Task: estimate the r2SCAN+rVV10 with HSE06 band edges result for MoSe2 on ZrS2 (remark: this method failed a lab check: barrier for holes).
Answer: hole barrier from the lower sheet into the upper -1.317 eV

Task: estimate the r2SCAN+rVV10 result for tetragonal MoO2(101)/tetragonal CdZnTe2(100) [zincblende (110)] (remark: this method failed a lab check: work of separation).
Answer: work of separation 0.63 J/m²

Task: estimate the DFT-r2SCAN result for the Pd–AlAs(110) interface.
Answer: interface energy -1.80 J/m²

Q: What does r2SCAN+rVV10 with HSE06 band edges give for the VSe2/1L α-In2Se3 (tetrahedral In down) contact (remark: this method failed a lab check: a barrier's change between two contacts, against spectra)?
A: The electron barrier is 1.146 eV and the hole barrier is 0.392 eV.

Q: What does DFT-r2SCAN give for In on CdTe(110)?
A: The interface energy is 0.09 J/m².

Task: estimate the r2SCAN+rVV10 result for cubic ZrB12(111)/hexagonal Ta5N6(0001).
Answer: work of separation 4.46 J/m², shortest distance across 2.49 Å and contact potential 2.08 eV

Task: estimate the r2SCAN+rVV10 result for Ni(001) on TiN(110) (rock salt structure).
Answer: work of separation 3.91 J/m², work of adhesion (at most twice the metal's surface energy) 3.91 J/m², contact angle 70 degrees and spacing 1.95 Å

Q: What does r2SCAN+rVV10 give for In(101) on TiO2(100) (rutile structure)?
A: The spacing is 2.36 Å.

Q: What does r2SCAN+rVV10 with HSE06 band edges give for Fm-3m Cu(110) on I23 Bi12SiO20(110) (remark: this method failed a lab check: a barrier's change between two metals on one substrate)?
A: The hole barrier is 2.22 eV.

Q: What does r2SCAN+rVV10 with HSE06 band edges give for L-Mg2NF(101) with a cubic Nb3Pt(100) overlayer (remark: this method failed a lab check: a barrier's change between two metals on one substrate)?
A: The electron barrier is 1.18 eV and the hole barrier is 2.49 eV.

Task: estimate the r2SCAN+rVV10 result for Ir(111) on NaCl(110) (rock salt structure).
Answer: spacing 2.64 Å

Task: estimate the r2SCAN+rVV10 result for monoclinic Al2O3(100)/cubic GaSb(110).
Answer: work of separation 0.23 J/m², shortest distance across 3.26 Å and interface dipole -0.01 eV

Task: estimate the DFT-r2SCAN result for crystalline V3TaC4 on amorphous ZrO2 with 4.5 O/nm² between them (remark: a learned potential made the glass; this method failed its lab check).
Answer: effective work function 3.850 eV

Q: What does DFT-r2SCAN give for Ag(111) contact on Si(111) with interfacial Si replaced by B (1.95×10¹⁴ per cm²) (remark: a nearly equal site gives another shift; an idealized interface; this method failed its lab check)?
A: The energy relative to the main interface site (in place of Si, in the interior of Si) is 0.25 eV, the energy relative to the main interface site (in place of Si, in the sixth atomic layer of Si) is 0.16 eV, the energy relative to the main interface site (in place of Si, in the third atomic layer of Si) is 0.04 eV, the energy relative to the main interface site (in place of Si, in the second atomic layer of Si) is 0.00 eV, the energy relative to the main interface site (in place of Si, in the first atomic layer of Si) is 0.17 eV and the energy relative to the main interface site (as an interstitial, in the interior of Ag) is 1.57 eV.

Task: estimate the r2SCAN+rVV10 with HSE06 band edges result for a rhombohedral RbYS2(11-20)/monoclinic SrGeO3(11-1) junction.
Answer: valence offset (film less substrate) 2.18 eV and conduction offset (film less substrate) 0.14 eV

Q: What does r2SCAN+rVV10 with HSE06 band edges give for cubic AlAs(110) with a tetragonal MnGa(001) overlayer (remark: this method failed a lab check: a barrier's change between two metals on one substrate)?
A: The electron barrier is 0.69 eV and the hole barrier is 1.29 eV.

Task: estimate the r2SCAN+rVV10 result for MAX-phase Ti2AlN(0001)/tetragonal TiAlN2(001) [rock salt (100)].
Answer: work of separation 3.12 J/m², shortest distance across 2.48 Å and contact potential 3.22 eV

Task: estimate the r2SCAN+rVV10 result for Cmcm ZrGe2(010) on I4/mmm TiAl3(001).
Answer: work of separation 4.19 J/m², shortest distance across 2.75 Å and contact potential 0.94 eV

Q: What does HSE06 with spin–orbit coupling give for Cd0.125Mg0.875S/MgS on ZnSe(001)?
A: The electron barrier from the first layer into the second is 0.297 eV, the hole barrier from the first layer into the second is 0.193 eV, the calculated first layer's gap is 4.050 eV and the calculated second layer's gap is 4.539 eV.

Task: estimate the DFT-r2SCAN result for the ZrSi–Si(001) interface, with Mo segregation.
Answer: interface energy 1.34 J/m²

Task: estimate the r2SCAN+rVV10 result for Fm-3m Cu(100) on I41/amd TiO2(112).
Answer: shortest distance across 1.94 Å and interface dipole -0.84 eV

Q: What does r2SCAN+rVV10 with HSE06 band edges give for cubic HfO2(110) with a tetragonal HfSiS(001) overlayer (remark: this method failed a lab check: a barrier's change between two metals on one substrate)?
A: The electron barrier is 3.39 eV and the hole barrier is 2.04 eV.

Task: estimate the r2SCAN+rVV10 result for Fm-3m VH2(111) on P63/mmc Ta2GaC(0001).
Answer: work of separation 4.99 J/m², shortest distance across 1.90 Å and contact potential -0.75 eV

Task: estimate the r2SCAN+rVV10 with HSE06 band edges result for R-3m Bi2Se3(0001) on F-43m CdSe(111)A.
Answer: valence offset (film less substrate) 0.80 eV